DFT results

Cd$_8$Al$_{11}$Sn$_8$As$_{27}$ (I-4m2)
functional: r2SCAN+rVV10
magnetization M: 0.00 μB/atom

Hf8In2Al2N5 (P-3m1)
functional: DFT (r2SCAN)
formation energy per atom: -1.26 eV atom⁻¹

Mg$_3$Sc$_6$Hf$_2$Te$_{16}$ (R3m)
functional: r2SCAN+rVV10
incompressibility: 43 GPa

Cs$_2$ThRu$_4$Si$_2$P$_2$(001) surface (I4/mmm)
functional: r2SCAN+rVV10
E$_{surf}$: 0.14 J/m2

CsNO$_2$ (P3$_1$21)
functional: DFT (r2SCAN)
modulus of rigidity: 8 GPa
E: 20 GPa

RbAc$_4$Sb$_3$S$_2$ (R3m)
functional: r2SCAN+rVV10
modulus of rigidity: 17 GPa
E: 44 GPa

CaGd$_2$Al$_4$SiO$_{12}$ (I4$_1$/acd), site: Ca
functional: PBEsol, at the excited state's structure
depth of the Ce³⁺ 5d level below the conduction band minimum: 1.19 eV

Li$_2$Mg$_5$In$_2$O$_9$ (C2/m)
functional: r2SCAN+rVV10
calculated min. direct gap: 3.62 eV

Fe$_2$Rh$_3$Zn(0001) surface (P-3m1)
functional: DFT (r2SCAN)
electron work function: 4.48 eV

CaMgAsN$_3$ (Cc)
functional: hybrid DFT (HSE06)
calculated min. direct gap: 4.30 eV
calculated fundamental gap including spin–orbit effects: 4.20 eV
mass density: 3.76 g/cc
decomposition energy ΔE$_d$ (compound minus competing phases): 27 meV/atom

Na3TmSi2O7 (P63)
functional: DFT (r2SCAN)
incompressibility: 79 GPa

GaRhO$_3$(100) surface (C2/m), slab: large
functional: the study of adsorption in HSE06+D4 (starting from r2SCAN's structures)
ΔE$_{ads}$(OH) at the HSE06-D4 level: 0.44 eV

Pt$_2$Sc$_2$O$_7$ (Fd-3m)
functional: hybrid DFT (HSE06)
calculated VBM–CBM gap: 3.56 eV

ScZr$_2$Ru$_4$Bi (I4/mmm)
functional: r2SCAN+rVV10
magnetization M: 0.00 μB/atom

La$_4$Pt$_9$Ga$_{24}$ (C2/m)
functional: DFT (r2SCAN)
modulus of rigidity: 59 GPa
E: 152 GPa

Fe$_{14}$AlSi (P4/mmm)
functional: DFT (r2SCAN)
average energy of a set of vacancies: 1.42 eV

CaFe$_2$Ni$_3$ (P6/mmm)
functional: DFT (r2SCAN)
mass density: 6.39 g/cc
decomposition energy ΔE$_d$ (compound minus competing phases): 31 meV/atom
cohesive energy: 4.31 eV atom⁻¹
D(E$_F$): 0.37 per eV per atom

CsAg2Zn2AsTe2 (P-4m2)
functional: r2SCAN+rVV10
calculated min. direct gap: 0.33 eV

Ni4ZnGa6Ge2 (R-3m)
functional: DFT (r2SCAN)
formation energy per atom: -0.19 eV atom⁻¹

Y2Te3 (Ia-3)
functional: r2SCAN+rVV10
mass density: 5.23 g/cc
decomposition energy ΔE$_d$ (compound minus competing phases): 58 meV/atom
cohesive energy: 4.87 eV atom⁻¹

BiOSe (I4/mmm)
functional: r2SCAN+D4
V/N: 20.4 Å^3/atom

Ba$_2$MgH$_6$ (Fm-3m), substitutional cesium on the barium site
functional: derived from HSE06, and from the study of a defect (r2SCAN+rVV10, against HSE06's band edges)
depth of the dopant acceptor level from the nearest band edge: 1.32 eV

LiAlC (F-43m)
functional: an optimally tuned hybrid
calculated VBM–CBM gap: 1.78 eV

Si$_{39}$C$_{41}$(001) surface (I-4m2)
functional: DFT (r2SCAN)
E$_{surf}$: 3.14 J/m2